Calculations on ScHfCuGa (F4̄3m) with DFT (r2SCAN) yield an absorption of a small sphere in water (400 to 700 nm) of 16 μm²/μm³ and an absorption of a small sphere in water (700 to 1350 nm) of 5.3 μm²/μm³. Calculations on LaCrF₆ (R3̄m) with r²SCAN+U yield a field gradient Vzz (La) of 7.68 ×10²¹ V/m², a field gradient's asymmetry (La) of 0.01, a quadrupole coupling size (La) of 38.3 MHz, a highest NQR line (La) of 8.20 MHz, a field gradient Vzz (Cr) of -1.02 ×10²¹ V/m² and a field gradient's asymmetry (Cr) of 0.00. Calculations on RbNaCdTe2 (I-4m2) with hybrid DFT (HSE06) yield a theoretical least direct gap of 1.86 eV, a theoretical band gap with spin-orbit coupling of 1.66 eV and a theoretical least direct gap with spin-orbit coupling of 1.66 eV. With DFT (r2SCAN), we obtain for CaMgPt₂Ge₂ (P3̄m1) a plasma frequency of 5.82 eV, a rms Fermi velocity of 8.19 ×10⁵ m/s, a resistivity times mean free path of 12.8 ×10⁻¹⁶ Ω m², a lowest plasma frequency of 3.26 eV, a highest plasma frequency of 6.75 eV and a resistivity times mean free path along best axis of 9.98 ×10⁻¹⁶ Ω m².